First-principles data

Compound, Symmetry, Functional, Modulus of rigidity [GPa], Modulus of elasticity [GPa]
CrAl3O6, R3, r2SCAN+U, 152, 380
Ba3PtV4P8O32, P1, r2SCAN+U, 38, 96
Rb2CsBr2Cl, I4/mmm, r2SCAN+rVV10, 7, 18
WO3, Pnma, r2SCAN+rVV10, 59, 142
HfCoRuGa, F-43m, DFT-r2SCAN, 106, 271
ordered Hf0.75Zr0.25N, P63/mmc, DFT-r2SCAN, 173, 429
SrPbAl4O14B4, R-3, DFT-r2SCAN, 33, 90
Sn2Nb5O12, P-1, DFT-r2SCAN, 33, 79
Mo35CsSb14P28, P-6, r2SCAN+rVV10, 23, 59
Y2Ca3GeS4, Cm, DFT-r2SCAN, 47, 114
Ga4O8H8Cl3F, P1, DFT-r2SCAN, 20, 53
HfPb2O6, P2/c, DFT-r2SCAN, 60, 158